Calculated properties

| formula | functional | remark | log10 of an upper bound on the high-pressure rate constant in s⁻¹ at 200 °C | log10 of an upper bound on the high-pressure rate constant in s⁻¹ at 300 °C | log10 of an upper bound on the high-pressure rate constant in s⁻¹ at 400 °C |
|---|---|---|---|---|---|
| gas-phase reaction W(CO)5(PH3) → W(CO)5 + PH3 | a collision-limit estimate on r²SCAN-D4//PBE0-D3(BJ) | not checked against measurements | 0.1 | 3.2 | 5.3 |